First-principles data

At the DFT (PBEsol) level, rhombohedral Pb₂CdSnSe₄ in R3̄m shows a Voigt–Reuss–Hill shear modulus of 24.79 GPa, an E_Hill of 65.15 GPa, a C11 of 89.04 GPa, a C12 of 41.36 GPa, a C13 of 45.88 GPa and a C33 of 81.34 GPa.
According to MACE-MPA-0 (machine-learned potential), orthorhombic Ir₂AgRh₃Ni₂Al₈ in Amm2 has a Voigt–Reuss–Hill shear modulus of 71.37 GPa, an E_Hill of 189.4 GPa, a ν_VRH of 0.327, an aggregate compressional wave velocity VP of 5.651 km/s, a polycrystalline transverse sound velocity of 2.865 km/s and a Debye temperature from elastic constants of 401.1 K.
According to SevenNet-0 (machine-learned potential), tetragonal Li₃MgMo₂Pd₁₈ in I4mm has a Voigt–Reuss–Hill shear modulus of 36.01 GPa, an E_Hill of 99.08 GPa, a C11 of 195.7 GPa, a C12 of 90.78 GPa, a C13 of 117.7 GPa and a C33 of 153.3 GPa.
According to MACE-MPA-0 (machine-learned potential), tetragonal Na₂CdGeO₄ in I4̄ has a Voigt–Reuss–Hill shear modulus of 21.84 GPa, an E_Hill of 58.73 GPa, a C11 of 94.03 GPa, a C12 of 42.14 GPa, a C13 of 57.53 GPa and a C33 of 67.31 GPa.
At the EAM (force field) level, orthorhombic Fe₅PtPdNi in Amm2 shows a Voigt–Reuss–Hill shear modulus of 43.79 GPa, an E_Hill of 119.6 GPa, a ν_VRH of 0.366, an aggregate compressional wave velocity VP of 4.360 km/s, a polycrystalline transverse sound velocity of 2.005 km/s and a Debye temperature from elastic constants of 292.3 K.
At the DFT (r2SCAN) level, tetragonal MgMnSi in P4/nmm (remark: doubtful) shows a Voigt–Reuss–Hill shear modulus of 57.07 GPa, an E_Hill of 136.8 GPa, a C11 of 141.4 GPa, a C12 of 37.93 GPa, a C13 of 38.93 GPa and a C33 of 169.3 GPa.
At the MACE-MPA-0 (machine-learned potential) level, tetragonal Pt₅PbGe in P4/mmm shows a Voigt–Reuss–Hill shear modulus of 43.13 GPa, an E_Hill of 119.9 GPa, a C11 of 235.8 GPa, a C12 of 170.9 GPa, a C13 of 148.8 GPa and a C33 of 229.2 GPa.
At the MACE-MPA-0 (machine-learned potential) level, tetragonal Ce₂CoRuSi₂ in P4̄m2 shows a Voigt–Reuss–Hill shear modulus of 27.15 GPa, an E_Hill of 71.94 GPa, a C11 of 133.4 GPa, a C12 of 58.50 GPa, a C13 of 40.33 GPa and a C33 of 89.34 GPa.